Mo6AlGe (Pm-3, No. 200) by SCAN => DOS within ~0.2 eV of E_F 0.510 states/eV per atom
aluminium nitride by PET-OMat-S+D3(BJ) (machine-learned potential) => lowest Γ-point phonon frequency excluding acoustic modes (imaginary reported as negative) 229.5 cm^-1
GeSn3O8 (Pmmm) by MACE-MPA-0 (machine-learned potential) (remark: doubtful: it relaxed to a cell whose proportions differ from the given one's by over 8%) => volume per atom 11 Å3/atom
WMoTe4, isolated sheet, strained -2.4% along both in-plane axes by LDA+SOC => electron affinity 3.9 eV
AgAlTe2 (I-42d), +1.6% biaxial strain in the (001) plane by DFT-PBE (remark: doubtful) => low-frequency dielectric constant 11
AlGeSiO6 (P2), -1.6% biaxial strain in the (001) plane by DFT (LDA) => lattice parameter a 5.117 Å, b-axis lattice constant 5.826 Å, unit cell dimension c 5.314 Å, crystal density 2.639 g/cm3, mean distance to the closest neighbouring atom 1.660 Å, minimum first-shell distance around Ge 1.722 Å
cubic calcium titanium trioxide by GW (G₀W₀@PBEsol) => calculated energy gap 3.5 eV [observed: CaTiO3 (orthorhombic, Pnma): band gap = 3.6 eV]
RuNiF6, sheet by DFT-PBE (remark: not the ground state) => largest local spin magnetic moment μ_spin 1.670 μB